LiHgS [I4/mmm]
functional: r²SCAN
density: 4.39 g/cm³
energy above competing phases: 77 meV/atom

SnSc4CN2 [P3m1]
functional: r²SCAN
formation energy: -1.41 eV/atom

potassium hydroxide [Cmc21]
functional: r²SCAN
formation energy: -1.44 eV/atom
observed: KOH (monoclinic, P21/m): formation enthalpy = -424.7 kJ/mol (298.15 K)

K2Ge2O3 [R-3m]
functional: r2SCAN+rVV10
theoretical band gap: 1.50 eV